- Rh(211) bearing a layer of Rh adatoms, in-plane cell area 1.07 nm²: RPBE//rev-vdW-DF2 (remark: not checked against measurements; lies above a mixture of thinner and denser layers in rev-vdW-DF2) integral formation energy per adsorbate at 3.7 nm⁻², Rh(s) reference 0.10 eV, integral formation energy per adsorbate at 7.5 nm⁻², Rh(s) reference 0.07 eV, integral formation energy per adsorbate at 9.4 nm⁻², Rh(s) reference 0.05 eV, integral formation energy per adsorbate at 13.1 nm⁻², Rh(s) reference 0.04 eV, integral formation energy per adsorbate at 15.0 nm⁻², Rh(s) reference 0.04 eV
- CHC* on Si-terminated tetragonal MoSi<sub>2</sub>(112), in-plane cell area 1.24 nm²: rev-vdW-DF2 (remark: not checked against measurements; the surface itself rearranges) average formation energy per adsorbate at a coverage of 9.7 nm⁻², relative to gas-phase CH<sub>4</sub> and H<sub>2</sub> 3.27 eV, average formation energy per adsorbate at a coverage of 12.1 nm⁻², relative to gas-phase CH<sub>4</sub> and H<sub>2</sub> 3.61 eV
- (110) facet of RhAl, Al/Rh-terminated, with adsorbed Al atoms, in-plane cell area 1.01 nm²: optB88-vdW//rev-vdW-DF2 (remark: not checked against measurements; lies above a mixture of thinner and denser layers in rev-vdW-DF2) integral formation energy per adsorbate at 5.9 nm⁻², Al(s) reference -0.44 eV, integral formation energy per adsorbate at 7.9 nm⁻², Al(s) reference -0.42 eV, integral formation energy per adsorbate at 9.9 nm⁻², Al(s) reference -0.40 eV
- adlayer of dmap on Si-terminated NiSi2(111), 1.54 nm² cell, dmap: 1-dimethylamino-2-propoxide: RPBE//rev-vdW-DF2 (remark: not checked against measurements) adlayer energy of formation normalised per adsorbate, 0.7 adsorbates per nm², reference gases CH<sub>4</sub>, H<sub>2</sub>O, NH<sub>3</sub> and H<sub>2</sub> 5.06 eV, adlayer energy of formation normalised per adsorbate, 1.3 adsorbates per nm², reference gases CH<sub>4</sub>, H<sub>2</sub>O, NH<sub>3</sub> and H<sub>2</sub> 5.11 eV, adlayer energy of formation normalised per adsorbate, 2.0 adsorbates per nm², reference gases CH<sub>4</sub>, H<sub>2</sub>O, NH<sub>3</sub> and H<sub>2</sub> 5.15 eV, adlayer energy of formation normalised per adsorbate, 2.6 adsorbates per nm², reference gases CH<sub>4</sub>, H<sub>2</sub>O, NH<sub>3</sub> and H<sub>2</sub> 5.32 eV, adlayer energy of formation normalised per adsorbate, 3.3 adsorbates per nm², reference gases CH<sub>4</sub>, H<sub>2</sub>O, NH<sub>3</sub> and H<sub>2</sub> 5.53 eV, adlayer energy of formation normalised per adsorbate, 3.9 adsorbates per nm², reference gases CH<sub>4</sub>, H<sub>2</sub>O, NH<sub>3</sub> and H<sub>2</sub> 5.89 eV